DFT results

Measurements on TiS (NiAs type, P63/mmc) find a formation enthalpy of -271.96 kJ/mol (298 K). PBEsol predicts that TiS (P-6m2) has a formation energy per atom of -1.6 eV atom⁻¹.

MACE-MPA-0 (machine-learned potential) predicts that In3GaP4 (Cm) has a formation energy per atom of -0.3 eV atom⁻¹.

PBEsol predicts that Y3Sb2P (Immm) has a formation energy per atom of -1.3 eV atom⁻¹.

Experiment gives Ge3N4 (phase not stated) a formation enthalpy of -15.7 kcal/mol (298 K). RPBE+D3 predicts that beta-Ge3N4 (P63/m) (remark: doubtful: it includes the strain energy of another functional's geometry) has a formation energy per atom of 0.1 eV atom⁻¹.